Calculated properties

formula & case & method & remark & proportion of sites with a stable charge of -1 [%] \\
\hline
interstitial H in amorphous InGaZnO4 of low density (5.53 g/cm³) & 32 sampled sites that can trap electrons, Fermi level at the conduction band minimum & HISS & a learned potential made the glass & 9 \\